[r²SCAN+rVV10] amorphous phase of GeS2, reaction S-S + CH3OH → S-OCH3 + H-S of one molecule with one S-S bond, at one 2.05 Å bond picked as typical, with the attacked S bonded to 1 S and 1 Ge, and the leaving S to 1 S and 1 Ge at an angle of 101° to the bond, with the molecule beside it, before it reacts (remark: a learned potential made the glass): q_Bader(attacked S) = -0.35 e, Bader charge on the leaving S atom = -0.32 e, partial charge (Bader) on the molecule's O = -1.19 e, Bader charge on the transferred H atom = 0.61 e